First-principles data

r2SCAN meta-GGA predicts that NbMn₃B₂ in P6/mmm has a magnetisation of 1.00 T and a spin polarisation at Fermi level of -16 %.
r2SCAN+U predicts that Ce₃NpO₈ in R3̄m has a magnetisation of 0.22 T.
r2SCAN meta-GGA gives Ti₅Sn₂Sb in Pbam a magnetisation of 0.091 T and a spin polarisation at Fermi level of 17 %.
r2SCAN meta-GGA predicts that RbPuO(AsO₄) in C2/c has a magnetisation of 0.35 T.